Formula  Symmetry  Case  Theory  Bulk modulus B [GPa]  measured
tetragonal platinum dialuminide (PtAl$_2$)  I4/mmm  -  DFT-r2SCAN  160  -
orthorhombic HfW$_3$Si$_4$  Pmm2  -  PET-OMAD-S (machine-learned potential)  175  -
rock-salt InN  Fm-3m  -  DFT-PBEsol  179  bulk modulus = 163 GPa (rock-salt, high-pressure phase, zero-pressure value, energy-dispersive XRD)
rock-salt tin arsenide  -  -  DFT (LDA)  76  -
tetragonal Ba$_2$ZrTiO$_6$  P4/mmm  -  SevenNet-l3i5 (machine-learned potential)  155  -
tetragonal Cs$_2$NiO$_2$  I4/mmm  -  DFT-PBEsol  26  -
rock-salt rubidium chloride  Fm$\bar{3}$m  -  DFT-PBE  14  bulk modulus = 16.2 GPa (rock salt, single crystal, 295 K, adiabatic, ultrasonic pulse)
tetragonal Ti$_2$CoCu  P4/mmm  -  PET-OMat-S (machine-learned potential)  141  -
tetragonal Cr$_3$Mn$_3$Zn$_2$C$_2$  P4mm  -  MACE-MPA-0 (machine-learned potential)  149  -
Pt2Co3Ni3  P4mm  -  EAM (force field)  201  -
trigonal HfMoCN  P3m1  -  PET-OMAD-S (machine-learned potential)  276  -
B1 yttrium nitride  -  -  DFT-PBEsol  171  -
δ-TaN  Fm-3m  -  DFT-PBE  331  TaN (phase not stated): bulk modulus = 288 GPa
trigonal Pd$_2$CuSn  P3m1  -  PET-OMat-S (machine-learned potential)  104  -
cubic Au$_3$Zn  Pm$\bar{3}$m  -  DFT-PBEsol  159  -
cubic La$_3$InB  Pm$\bar{3}$m  -  PET-OMat-S (machine-learned potential)  43  -
trigonal ordered Hg$_{0.5}$Mg$_{0.5}$Se  P3m1  -  PET-OMat-S (machine-learned potential)  43  -
cubic Laves phase SrAl$_2$  -  -  DFT-PBEsol  52  -
tetragonal NaLaAsI  P4/mmm  -  DFT (LDA)  47  -
trigonal ordered W$_{0.5}$Mo$_{0.5}$N  P$\bar{3}$m1  -  MACE-MPA-0 (machine-learned potential)  451  -
trigonal PbSi$_5$C$_6$  P31m  -  GFN1-xTB (tight binding)  186  -
Ta2SiGe  Immm  -  PET-OMAD-S (machine-learned potential)  177  -
trigonal Hg$_3$S$_2$Se  P3m1  P = 3 GPa  Stillinger-Weber (force field)  72  -
Rb2WI6  Fm-3m  -  DFT-PBE  9  -